DFT results

rev-vdW-DF2 on r2SCAN+rVV10 geometries run on one Zn atom on a free-standing 1H-WS2 monolayer with an S tetravacancy, two adjacent sites vacant in both the top and bottom faces (remark: the same calculation in r2SCAN+rVV10 missed its lab check) finished: E_sheet + E_free atom − E_sheet+atom at the most stable site = 0.53 eV, energy at the top of the pass-through barrier, relative to the atom far from the sheet = 1.56 eV, most favorable site energy, adatom on the perfect sheet as reference = -0.39 eV, saddle-point energy for permeation through the sheet, relative to an adatom on the pristine sheet = 1.70 eV
LAK on r2SCAN geometries run on amorphous InGaZnO4 of low density (5.24 g/cm³), O atom (bonded to 3 Ga; to 3 Ga and 1 Zn without the defect; 1.67 Å from the defect) at interstitial H (charge -1; as a hydroxyl; nearest metals In at 2.6 Å, In at 2.6 Å, Ga at 2.7 Å, Ga at 2.8 Å and In at 2.8 Å) (remark: such values missed their lab check; a learned potential made the glass; metals trap two of the electrons, and in HSE06 such forms are almost never as stable as charge +1) finished: ¹⁷O quadrupole coupling constant (C_Q) = -2.92 MHz
ωB97M-V without VV10//ωB97X-D3(BJ) run on gaseous Zr(OEt), name: ethoxozirconium (remark: not checked against measurements) finished: α_iso (static, electronic) = 21.9 Å^3
HSE run on interstitial H near the interface of amorphous Al2O3 on β-Ga2O3(-201), 1.2 Å from interface 2 in a-Al2O3, bonded to 1 O for q = +1 and to 1 Ga for q = -1 (remark: one site in one model) finished: total spin magnetization in charge state +1 = 0.00 Bohr magnetons, shortest bond length of the H atom, to O, charge state +1 = 0.970 Å, IAO atomic charge of H for the defect in charge state +1 = 0.41 e
GGA-PBEsol run on HfO2 in the antipolar Pbca structure, dual-substituted on the cation sublattice with 3.12% La and 3.12% Nb, zero pressure, one Hf30LaNbO64 SQS (remark: not checked against measurements) finished: min(apc, bpc, cpc) = 5.009 Å, median of the three pseudocubic lattice parameters = 5.062 Å, max(apc, bpc, cpc) = 5.228 Å
HSE run on monoclinic HfO2, complex formed by the N interstitial and the H interstitial, charge -1, spin 1/2, about C1 symmetry, nucleus: Hf with 7 O at 2.05 to 2.33 Å and 1 N at 2.28 Å, 2.28 Å from the atom with the most spin (remark: this charge is never the stable one; the isotropic part lacks core polarization) finished: principal component of A(¹⁷⁷Hf) with the smallest absolute value = -15.1 MHz, intermediate-magnitude principal value of the ¹⁷⁷Hf hyperfine tensor = -21.2 MHz, ¹⁷⁷Hf principal hyperfine coupling constant (largest in magnitude) = -21.5 MHz
RPBE on r2SCAN geometries run on TiN (space group Fm-3m), Li on Ti's site, rich limits set by the pure elements or spontaneous vacancies, ignoring other compounds (remark: not checked against measurements) finished: dissolution energy of Li from bulk Li (Ti-rich) = 0.12 eV, dissolution energy of Li from bulk Li (N-rich) = -1.64 eV
PBEsol ΔSCF on r2SCAN+rVV10 geometries run on clean (010)-oriented NiSi surface (Pnma convention, b shorter than a and c), Cl atom (bonded to B) of intact adsorbed BCl3, at a coverage of 0.89/nm² (remark: not checked against measurements; the thin slab distorts; the surface is metastable, as it has a lower form; at best metastable, as a reacted form is lower) finished: ΔBE(Cl 2p3/2) vs. Cl bonded to B in BCl3(g) (adsorbate-free surface work function Φ added) = -2.86 eV
ωB97M-V/C-PCM//B3LYP-D4 run on aqueous cleavage of the Si-P bond of SiH2(OH)-PH2 (a cluster model of phosphorus-doped silicon) by water, neat H₂O, associative path, 3 added explicit H₂O (remark: this method missed its lab check; the change with temperature is unreliable) finished: log10(k_Eyring/s⁻¹) per bond at 80 °C in pure water = -4.2, log10(k_Eyring/s⁻¹) per bond at 160 °C in pure water = -2.4
r2SCAN-D4//ωB97X-D3(BJ) run on gas-phase ion-pair formation e⁻ + TiH(NHMe)3 → TiH(NHMe)2⁻ + NHMe⁺ (rearranged) + e⁻ (remark: not checked against measurements) finished: thermochemical threshold Eth(0 K) = 9.64 eV
ωB97M-V/SMD//B3LYP-D4 run on Ge-Si bond breaking by OH⁻(aq) in SiGe modeled as a GeH(GeH3)2-SiH3 cluster, microsolvated by 3 additional H2O, c(etchant) = 1 mol/L, direct path without an adduct (remark: this method missed its lab check; ωB97M-V's barriers for Ge and SiGe are far above those from measured etch rates) finished: gas-phase electronic energy term in the Gibbs free energy barrier ΔG‡ at 25 °C = 11.0 kJ mol⁻¹, implicit solvation term in ΔG‡ (25 °C) = 63.5 kJ mol⁻¹, ΔZPE‡ at 25 °C = -3.8 kJ mol⁻¹, thermal enthalpy part of the Gibbs energy barrier at 25 °C = -0.7 kJ mol⁻¹, entropic component of the activation free energy (−TΔS, 25 °C) = 54.9 kJ mol⁻¹
optB88-vdW//rev-vdW-DF2 run on adsorbed Co(CO) on Si-terminated CoSi2(111) (remark: the same calculation in rev-vdW-DF2 missed its lab check) finished: formation energy (reference phases: Co(s), CH4(g), H2O(g), H2(g)) = 0.44 eV
rev-vdW-DF2 run on Ru(0001) with adsorbed CNH (remark: this method missed its lab check) finished: formation energy relative to CH4(g), NH3(g) and H2(g) = 1.27 eV
HSE run on zinc-blende SiGe (space group F-43m, No. 216), Au interstitial, chemically ordered alloy, most stable configuration on the diffusion path (remark: a rival form or path lies close; not checked against measurements) finished: min eig(Pij), elastic dipole tensor, q = -1, EF − E_VBM = 0 (positive for expansion) = 6.4 eV, intermediate principal value of the elastic dipole tensor (positive = expansive) for charge state -1, Fermi level at the VBM = 6.4 eV, P_max(q = -1, EF = E_VBM), largest eigenvalue of the elastic dipole tensor (positive = expansion) = 16.9 eV
GGA-PBEsol run on w-AlN:In with In at 16.7% of cation sites, (0001) thin film under -2% biaxial strain, one quasirandom Al40In8N48 supercell, monodomain state (remark: not checked against measurements) finished: elastic constant C11 = 370 GPa, elastic constant C12 = 156 GPa, elastic constant C13 = 109 GPa, elastic constant C33 = 387 GPa, elastic constant C44 = 88 GPa
r2SCAN+rVV10 on r2SCAN geometries run on extra Bi atom in OSG (SiCOH) with a methyl group on every Si, charge q = -1, EF − E_VBM = Eg/2, mean of the per-cell minimum-energy sites (remark: not checked against measurements; the glass is a bond-switching model) finished: E_sol (ref. bulk Bi) = 3.84 eV, solution energy referenced to the isolated Bi atom = 1.29 eV